Calculated properties

According to r2SCAN, monoclinic In$_{2}$Ni$_{4}$Ca$_{3}$ (C2/m) has a calculated E$_{g}$ of 0.00 eV.
According to HSE06, tetragonal CsLuB$_{4}$H$_{16}$ (I4$_{1}$/a) has a calculated E$_{g}$ of 7.64 eV.